Calculated properties

| Crystal | System | Theory | Remark | C_Q(⁷¹Ga) [MHz] |
|---|---|---|---|---|
| amorphous InGaZnO4 (cooled at 270 K/ps) | Ga atom (bonded to 4 O at 1.83 to 1.91 Å) (the higher in coupling of 2 such), defect-free, quenched sample 7 | HSE06 on r²SCAN geometries | such values missed their lab check; a learned potential made the glass | 20.8 |